MgZnO2 (R3m), (0001) in-plane biaxial strain of +1.5%, no out-of-plane cell relaxation by DFT (PBE) → E_strained − E_unstrained 4.739 meV per atom, average in-plane normal stress (+ tensile, − compressive) 4.191 GPa
FeGe2 (Fmmm), +4.5% [100]/[001] shear strain by DFT (PBEsol) (remark: doubtful) → E_strained − E_unstrained 6.353 meV per atom
LuYO3 (P3m1), +2% biaxial strain in the (0001) plane by DFT (PBE) → E_strained − E_unstrained 9.004 meV per atom, average in-plane normal stress (+ tensile, − compressive) 5.285 GPa
Cd2InVO6 (C2/m), +2% axial strain in the [001] direction by DFT (PBEsol) → E_strained − E_unstrained 3.277 meV per atom, uniaxial tensile stress (negative in compression) 4.619 GPa
TaAs (I41md), (001) biaxial strain, ε = +1.6% by DFT (PBE) → E_strained − E_unstrained 8.055 meV per atom, average in-plane normal stress (+ tensile, − compressive) 4.826 GPa
AlInGa2Sb4 (P-4m2), (100) biaxial strain, ε = -0.5% by PET-MAD-S 1.6 (machine-learned potential) → E_strained − E_unstrained 0.489 meV per atom, average in-plane normal stress (+ tensile, − compressive) -0.500 GPa
LiCuBr2 (P-4m2), (001) biaxial strain, ε = +0.75% by PET-MAD-S 1.6+D3(BJ) (machine-learned potential) → E_strained − E_unstrained 0.134 meV per atom, average in-plane normal stress (+ tensile, − compressive) 0.137 GPa
GeSi5N8 (Pm), -1.6% axial strain in the [100] direction by GFN1-xTB (tight binding) → E_strained − E_unstrained 1.830 meV per atom, uniaxial tensile stress (negative in compression) -3.116 GPa